formula & symmetry & theory & result \\
\hline
Hf3Zn2Ga2 & Immm & DFT-r2SCAN & average QTAIM atomic volume of Hf 16.5 Å³; average QTAIM atomic volume of Zn 16.6 Å³; average QTAIM atomic volume of Ga 19.8 Å³ \\
LaNiI & P-3m1 & r2SCAN+rVV10 & effective hole mass parallel to the ab plane 1.0 m0; effective hole mass along the crystallographic c axis 7.8 m0 \\
C7H5ClN2O & P2_1/c & r2SCAN+rVV10 & density-of-states mass of conduction electrons 6.8 m0; effective density of states in the conduction band at 300 K 4.5e+20 per cm³; CB1–CB2 separation 0.00 eV; effective mass of holes 3.6 m0; m_dh* 5.0 m0; effective valence band density of states (300 K) 2.8e+20 per cm³ \\
SrEuCu2Se2F2 & P4mm & DFT-r2SCAN & electron band mass 0.29 m0 \\
Rb2NiF6 & Fm-3m & r2SCAN+U & linear pressure coefficient of E_g -9.5 meV/GPa; theoretical band gap volume deformation potential 0.21 eV; theoretical derivative of the smallest direct gap with respect to ln V 0.18 eV; bulk modulus of elasticity 22.2 GPa \\
Ni8Ge2Si & Immm & DFT-r2SCAN & maximum ρλ over the transport axes 21.4 ×10⁻¹⁶ Ω m² \\
Li2Cu2ZrS4 & C2/m & DFT-HSE06 & theoretical band gap 1.0 eV \\
MnTeO4 & P2/c & r2SCAN+U & average QTAIM atomic volume of Mn 9.7 Å³; average QTAIM atomic volume of Te 9.0 Å³; average QTAIM atomic volume of O 13.0 Å³ \\
MgSb2Te4 & C2/m & r2SCAN+rVV10 & electron effective mass along c 0.11 m0; effective electron mass in the b direction 0.14 m0; m_e* (⊥ bc) 0.44 m0 \\
Zr6Rh5Au & Immm & DFT-r2SCAN & intraband plasma frequency 4.66 eV; square root of the mean-square Fermi velocity 4.16 ×10⁵ m/s; electrical resistivity times electron MFP 10.1 ×10⁻¹⁶ Ω m²; lowest Drude plasma frequency 4.12 eV; ħω_p (max) 5.54 eV; ρλ product along the best axis 7.17 ×10⁻¹⁶ Ω m² \\
Pd6P & P2_1/c & DFT-r2SCAN & Re(ε) at 633 nm -6.5; optical dielectric constant (imaginary part, 633 nm) 18 \\
Sr2PdGa7 & P-4m2 & DFT-r2SCAN & small-sphere absorption in water over the 400–700 nm range 13 μm²/μm³; small-sphere absorption in water over the 700–1350 nm range 6.3 μm²/μm³ \\
Rb2TlAgBr4 & Cmcm & r2SCAN+rVV10 & electric field gradient V_zz at Rb 2.61 ×10²¹ V/m²; Rb-site field-gradient asymmetry parameter 0.50; magnitude of the Rb quadrupole coupling constant 8.42 MHz; Rb NQR frequency ν_NQR (highest line) 4.38 MHz; electric field gradient V_zz at Tl -5.82 ×10²¹ V/m²; Tl-site field-gradient asymmetry parameter 0.17 \\
gallium orthovanadate & Cmcm & GW (G0W0@r2SCAN) & theoretical band gap 5.4 eV \\
Bi2Cu2HfO4S2 & I4/mmm & DFT-r2SCAN & electric field gradient V_zz at O -1.99 ×10²¹ V/m²; O-site field-gradient asymmetry parameter 0.38; magnitude of the O quadrupole coupling constant 1.23 MHz; O NQR frequency ν_NQR (highest line) 0.359 MHz; electric field gradient V_zz at S 2.18 ×10²¹ V/m²; S-site field-gradient asymmetry parameter 0.00 \\
Ta2Mn3Sn & P63/mmc & DFT-r2SCAN & mean Bader charge on tantalum atoms 0.57 e; mean Bader charge on manganese atoms -0.14 e; mean Bader charge on tin atoms -0.73 e \\